Simulation summary

| compound | symmetry | system | theory | remark | result |
|---|---|---|---|---|---|
| La2MgCu2 | P4/mbm | r2SCAN structure | LAK | - | areal ballistic conductance for transport normal to the (001) plane 0.466 ×10¹⁵ S/m²; areal ballistic conductance for transport normal to the (100) plane 0.455 ×10¹⁵ S/m²; areal ballistic conductance for transport normal to the (110) plane 0.440 ×10¹⁵ S/m²; areal ballistic conductance for transport normal to the (101) plane 0.473 ×10¹⁵ S/m²; areal ballistic conductance for transport normal to the (111) plane 0.471 ×10¹⁵ S/m² |
| the aqueous cleavage of the Ge-H bond of Ge(SiH3)2F-H (a cluster model of SiGe) by OH⁻ | - | 3 further explicit waters, etchant at 1 mol/L, associative path | r²SCAN-D4/SMD//B3LYP-D4 | this method missed its lab check | ΔGRC relative to isolated reactants (T = 25 °C) 26.0 kJ mol⁻¹; free energy of the adduct intermediate relative to the isolated reactants at 25 °C -8.1 kJ mol⁻¹; Gibbs energy ΔG of the second TS (germanium–hydrogen bond cleavage and 2 hydrogen transfers) relative to the separate reactants at 25 °C 72.8 kJ mol⁻¹; relative Gibbs energy of the post-reaction complex (25 °C, separated reactants as zero) -22.9 kJ mol⁻¹ |
| InGaZnO4 in the amorphous phase | - | O atom (bonded to 1 In, 1 Ga and 2 Zn; 3.96 Å from the defect) at an O vacancy holding one H (charge -1; as H on metal; the missing O was bonded to 3 In and 1 Ga; nearest metals In at 2.1 Å, In at 2.3 Å, Ga at 2.4 Å, In at 2.6 Å and Ga at 3.7 Å) | HSE06 on r²SCAN geometries | such values missed their lab check; a learned potential made the glass; metals trap two of the electrons, and in HSE06 such forms are almost never as stable as charge +1; the sign means little, as η is near 1 | ¹⁷O NMR quadrupolar coupling parameter C_Q -2.50 MHz |
| amorphous oxide with a metal composition of In:Ga:Zn = 10:1:1 | - | O atom (neighbours In at 2.22 Å (which has 4 O), In at 2.23 Å (5 O), In at 2.28 Å (5 O), In at 2.48 Å (6 O); 2.76 Å from the defect) at an O vacancy holding one H (charge 0; as H on metal; the missing O was bonded to 4 In; nearest metals In at 1.9 Å, In at 2.3 Å, Zn at 2.6 Å, In at 2.8 Å and In at 2.9 Å) | r2SCAN | a learned potential made the glass; it may ionize in a larger cell; this form is never the stable one in HSE06 | s-like net spin within the atom's PAW radius 0.006 electrons; p-orbital spin population in the atom's PAW sphere 0.081 electrons |